PbSnO₃ [No. 12] (+0.75% biaxial strain in the (001) plane) was studied in r2SCAN+rVV10, where its lattice constant a equals 14.34 Å, its lattice constant b equals 3.274 Å, its lattice constant c equals 7.517 Å, its density equals 8.089 g/cm³, its mean distance to the nearest neighbour equals 2.097 Å and its shortest distance from Sn to its first shell of neighbours equals 2.036 Å. When unstrained PbSnO3 (phase not stated) is measured, the density is 8.1 g/cm³.
BaSrRhH₅ [No. 44] was studied in DFT-r2SCAN, where its mean electron effective mass equals 0.66 electron masses.
Within r2SCAN+D3(BJ), δ-GaSe (+2.4% uniaxial strain along [1-100], other dimensions held) is found to have an energy relative to the unstrained cell of 4.131 meV/atom and a uniaxial stress, positive in tension of 2.358 GPa.
ordered Cs₀.₅Rb₀.₅NaCdO₂ [No. 5] (-1.2% biaxial strain in the (001) plane) was studied in DFT-r2SCAN, where its lattice constant a equals 7.178 Å, its lattice constant b equals 10.17 Å, its lattice constant c equals 6.158 Å, its density equals 4.998 g/cm³, its mean distance to the nearest neighbour equals 2.391 Å and its shortest distance from Cd to its first shell of neighbours equals 2.198 Å.